Formula & Space group & Case & Theory & Remark & Result \\
\hline
amorphous In2O3 (a-In2O3) & - & O atom (bonded to 4 In; 2.92 Å from the defect) at an O vacancy holding one H (charge +1; as H on metal; the missing O was bonded to 3 In; nearest metals In at 2.1 Å, In at 2.3 Å, In at 3.1 Å, In at 3.7 Å and In at 3.9 Å) & HSE06 on r2SCAN geometries & such values missed their lab check; a learned potential made the glass; includes a lasting rearrangement of the glass & quadrupole coupling C_Q of ¹⁷O -3.28 MHz \\
gas-phase reaction SbEt2 → SbEt + Et & - & - & r2SCAN-D4//PBE0-D3(BJ) & - & bond dissociation enthalpy at 298 K 189.6 kJ/mol \\
one Li atom on a free-standing 1H-WS2 monolayer with an S tetravacancy, two adjacent sites vacant in both the top and bottom faces & - & - & rev-vdW-DF2 on r2SCAN+rVV10 geometries & the same calculation in r2SCAN+rVV10 missed its lab check & binding energy (at its deepest site, against the free atom, positive if bound) 2.59 eV; energy relative to an adatom on the pristine sheet (at its deepest site) -1.30 eV \\
monoclinic ordered Ga0.125Al0.875N & Cm & N-site C (C_{N}), ordered alloy, lattice site 2a, coordination shell Al ×3, Ga ×1 at avg. 1.91 Å & r2SCAN with HSE06 band edges & a charge may not be stable; may be too deep; the host's gap may be too narrow; this method missed its lab check & transition level above valence band (+2/+1) 0.07 eV; transition level below conduction band (+2/+1) 5.16 eV \\
parallel bilayer of CdBr2 on InSe in AbbA AbC stacking & - & stacking listed bottom to top, anions in uppercase, layers strained to a common in-plane lattice constant & rev-vdW-DF2 & not checked against measurements & electrostatic potential step (vacuum above minus below) 17.2 mV \\
amorphous gallium zinc oxide (Ga:Zn = 1:5 in atomic ratio) with interstitial hydrogen & - & site average & HISS + transition-state theory with r2SCAN prefactors & a learned potential made the glass; not checked against measurements & log10 of the lowest-barrier hop's rate per second (charge -1, H moves among the metals, at 100 °C) 1.3; log10 of the lowest-barrier hop's rate per second (charge -1, H moves among the metals, at 250 °C) 4.7; log10 of the lowest-barrier hop's rate per second (charge -1, H moves among the metals, at 400 °C) 6.6 \\
amorphous In-Ga-O with In:Ga = 3:1 & - & Ga atom (bonded to 4 O; 3.79 Å from the defect) at an O vacancy holding one H (charge -1; as H on metal; the missing O was bonded to 3 In and 1 Ga; nearest metals Ga at 1.6 Å, In at 2.3 Å, In at 2.6 Å, In at 3.0 Å and In at 3.6 Å) & DFT-r2SCAN & not checked against measurements; a learned potential made the glass; it may ionize in a larger cell; metals trap two of the electrons, and in HSE06 such forms are almost never as stable as charge +1; without the cell's charged background, about 0.2 eV higher per unit of positive charge; with the core hole its sign may differ & initial-state Ga 1s binding-energy shift (relative to its element's mean in the defect-free film) -0.33 eV; initial-state Ga 1s binding-energy shift (relative to the same atom without the defect) -0.12 eV \\
gas-phase ligand-exchange reaction Ti(CH3)Cl3 + SiH2Cl2 → TiCl4 + SiH2ClCH3 & - & - & transition-state theory with Eckart tunneling on ωB97M-V//ωB97X-D3(BJ) & not checked against measurements & log10 of the rate constant in cm³ molecule⁻¹ s⁻¹ (100 °C, high-pressure limit) -33.5; log10 of the rate constant in cm³ molecule⁻¹ s⁻¹ (200 °C, high-pressure limit) -29.8; log10 of the rate constant in cm³ molecule⁻¹ s⁻¹ (300 °C, high-pressure limit) -27.4; log10 of the rate constant in cm³ molecule⁻¹ s⁻¹ (400 °C, high-pressure limit) -25.7 \\
H-terminated Si(100)-(2×1) (one H per dimer atom) & - & ordered monolayer of the alkene C14H25F3 (Si-H* + R-CH=CH2 → Si-CH2CH2R*, R = 12,12,12-trifluorododecyl), 3.38 molecules/nm², 2 per cell & r2SCAN+rVV10 on rev-vdW-DF2 geometries & not checked against measurements & reaction energy per molecule (from the uncoated surface and the gas, negative if favourable) -2.45 eV \\
antipolar orthorhombic Pbca Hf0.5Zr0.5O2 with a nickel cation fraction of 6.25% and a compensating oxygen-vacancy concentration of 3.12% of O sites & - & fully relaxed, single Hf15Zr15Ni2O62 SQS & DFT (LDA) & not checked against measurements & shortest edge of the pseudocubic cell 4.957 Å; middle edge of the pseudocubic cell 5.030 Å; longest edge of the pseudocubic cell 5.171 Å \\
bare Cu(111) & - & reaction C11H19O2* + H2O → Hthd + OH* at a full inhibitor layer of 2,2,6,6-tetramethyl-3,5-heptanedione (enol) (bound by Hthd → C11H19O2* + ½ H2; 1.3 per nm²), 1.48 nm² cell, gas at 10 Pa & transition-state theory on rev-vdW-DF2//r2SCAN+rVV10 & r2SCAN+rVV10 missed its lab check on layers' densities and losses; includes a rearrangement of the surface & log10 of the net rate per site in s⁻¹, ignoring competing reactions (150 °C) 1.3; log10 of the net rate per site in s⁻¹, ignoring competing reactions (250 °C) 2.1; log10 of the net rate per site in s⁻¹, ignoring competing reactions (350 °C) 2.6; log10 of the net rate per site in s⁻¹, ignoring competing reactions (450 °C) 2.8 \\
amorphous oxide with a metal composition of In:Ga:Zn = 5:1:3 & - & O atom (bonded to 1 In, 1 Ga and 2 Zn at 1.88 to 2.48 Å), quenched sample no. 4, free of defects & HSE06 on r2SCAN geometries & such values missed their lab check; a learned potential made the glass & quadrupole coupling C_Q of ¹⁷O -1.56 MHz \\
gaseous Co(EtCp) & - & name: (ethylcyclopentadienyl)cobalt & ωB97X-D3(BJ) & - & shortest Co-C distance (center to ligand) 2.116 Å; longest Co-C distance (center to ligand) 2.121 Å \\
reaction Al(hfac)Cl2* → Al(hfac)Cl* + Cl* on Al-terminated θ-CuAl2(001) & - & hfac: hexafluoroacetylacetonate & r2SCAN+rVV10//rev-vdW-DF2 & this method puts whole depositions too far uphill & reaction energy (each species adsorbed separately) -0.15 eV \\
β-Si3N4(0001) with 6.0 NH2 and 6.0 NH per nm² & - & band of the twist of NH2 bonded to two Si (mixed with the Mo-N stretch of N bonded to Mo and Si; one mode per cell) at the reacting site before the step N-MoF5* + NH3 → N-MoF4(NH2)* + HF (earlier: MoF6 binds at N-H and loses F as HF; one surface proton had also moved), 1.5 nm² cell & r2SCAN+rVV10 & - & share of the named motion in the band 58 % \\
m-HfO2 & - & interstitial Mo (Mo_{i}), charge -3, spin 1/2, about C1 symmetry, nucleus: Hf with 7 O at 2.06 to 2.34 Å and 1 Mo at 2.73 Å, 2.73 Å from the atom with the most spin & r2SCAN on HSE06 geometries & hardly checked against measurements for such a metal; this charge is never the stable one; the orbital term is left out, and may be large; the isotropic part lacks core polarization & isotropic ¹⁷⁷Hf hyperfine coupling a 36.1 MHz; axial ¹⁷⁷Hf hyperfine coupling b (A∥ = a + 2b) 2.76 MHz \\
a-Al2O3 with a surface OH coverage of 7.2 per nm² & - & (dimethylamino)dimethyl(3,3,3-trifluoropropyl)silane adsorbed, supercell area of 1.11 nm² & ωB97M-V//r2SCAN+rVV10 & not checked against measurements; one patch of a glass that a learned potential made; the slab has a lower form & molecular adsorption energy (negative if bound) -1.59 eV \\
one H2 molecule on free-standing monolayer h-BN with a divacancy & - & - & r2SCAN+rVV10 & r2SCAN+rVV10 missed its lab check on the few such cases measured; bonds of the sheet break open; one such state, which may not be the lowest & energy relative to the free gas (dissociated and chemisorbed) -4.22 eV \\
gaseous Mo(CO)5(PMe3)⁺ & - & doublet, cation of: pentacarbonyl(trimethylphosphine)molybdenum & ωB97X-D3(BJ) & - & zero-point energy 4.264 eV \\
amorphous Ga-Zn-O with Ga:Zn = 5:1 & - & Ga atom (bonded to 5 O; 3.12 Å from the defect) at an O vacancy (charge 0; the missing O was bonded to 3 Ga; nearest metals Ga at 1.5 Å, Ga at 1.9 Å, Ga at 2.5 Å, Ga at 3.1 Å and Ga at 3.5 Å) & HSE06 on r2SCAN geometries & such values missed their lab check; a learned potential made the glass & quadrupole coupling C_Q of ⁷¹Ga -22.1 MHz \\
the gas-phase dissociation GeH2(OH2) → GeH(OH2) + H & - & - & ωB97M-V//ωB97X-D3(BJ) & not checked against measurements & bond dissociation energy at 0 K 2.98 eV \\
first transition state in the aqueous cleavage of the Si-O bond of Si(OH)3-OAl(OH)3⁻ (a cluster model of a silicate of Al) by water (helped by H3PO4) & - & 3 further explicit waters, etchant at 1 mol/L, associative path; at this point: Si-O forms & B3LYP-D4/C-PCM & - & Si-O distance (bond to the leaving group) 1.772 Å; magnitude of the imaginary frequency 147 cm-1; Si-O distance (forming bond) 2.282 Å; angle between the forming bond and the bond to the leaving group 177 degrees \\
zinc-blende GeSi & F-43m & Li on Si's site & DD-RSH-CAM & a charge may not be stable & transition level above valence band (+1/0) 0.07 eV; transition level below conduction band (+1/0) 0.94 eV \\
one Sr atom on free-standing monolayer h-BN with an isolated B vacancy, rim-substituted by 3 O atoms & - & relaxed adsorption geometry & r2SCAN+rVV10 & this method missed its lab check & distance from the sheet's mid-plane 2.31 Å \\